Compound; System; Theory; Remark; Rice–Wang ΔW_sep per antisite atom, antisite on the TiN fracture surface (negative = embrittling) [eV]
Si substituting for Ti at the coincidence interface of C54 TiSi2(001) with Ti-terminated TiN(111); one antisite atom per 1.38 nm², matched at 7:19 surface cells, rotated by 4.2°, TiN strained by -3.1% and -3.6%, with a the shortest axis and c the longest; RPBE; "the same calculation in r2SCAN missed its lab check; an idealized interface, with no sites tried inside the TiN; the host has moments that may be an artifact; the interface was relaxed in a higher electronic state; may depend strongly on the coverage; the conductor would break within itself first"; -0.46